Calculated properties

According to r2SCAN meta-GGA, tetragonal BaPdSi3 [I4mm] has a superconducting gap variation over the Fermi surface (r2SCAN) of 42 %, a ξ0 (clean limit, r2SCAN) of 181 nm, a clean-limit London penetration depth (r2SCAN) of 50 nm, an electron–phonon coupling constant times mean square phonon energy in r2SCAN of 342 meV² and a logarithmic average phonon frequency ω_log in r2SCAN of 19.2 meV.